Computed values

Calculations on Hf2ZrTiSi4 (Pm) with DFT-LDA yield a density of states within about 0.4 eV of the Fermi level of 0.338 states/eV per atom.